Task: estimate the GLLB-SC result for trigonal BeZn2Se2Te (space group P3m1, No. 156).
Answer: directionally averaged hole effective mass (harmonic mean) 0.328 m₀

Task: estimate the r²SCAN+D3(BJ) result for tetragonal Cs2UO4 (space group I4/mmm, No. 139) ((001) in-plane biaxial strain of +2.25%).
Answer: lowest zone-center optical phonon frequency (negative if imaginary) 66.68 cm^-1, one-third of the trace of the high-frequency dielectric tensor 3.802, isotropically averaged refractive index n(λ → ∞) 1.950 and signed birefringence (nε − nω) -0.221

Q: What does r²SCAN+D3(BJ) give for trigonal ZrPt2Se3Te3 (space group P31m, No. 157)?
A: The crystallographic density Dx is 7.602 g/cc, the mean nearest-neighbour (NN) spacing is 2.614 Å, the cell parameter a is 6.555 Å, the unit-cell edge length c is 6.463 Å and the average nearest-neighbor distance at the 3-coordinate Zr site is 2.620 Å.

Task: estimate the mBJ result for LaCuF6 (space group R-3m).
Answer: highest spin magnetic moment among all atomic sites 1.292 μB

Task: estimate the LDA+SOC result for trigonal Ag3In2 (space group P-3m1, No. 164).
Answer: calculated bandgap 0.00 eV

Task: estimate the SCAN result for K4NaLiB2P4 (space group Cm).
Answer: calculated smallest valence-to-conduction band gap at the same k-point 2.278 eV

Q: What does LDA give for a 2D sheet of AgP2BiSe6?
A: The calculated smallest valence-to-conduction band gap at the same k-point is 1.376 eV.

Task: estimate the MACE-MPA-0+D3(BJ) (machine-learned potential) result for MgZnO2 (space group Pm).
Answer: cell volume per atom 12.0 A^3/atom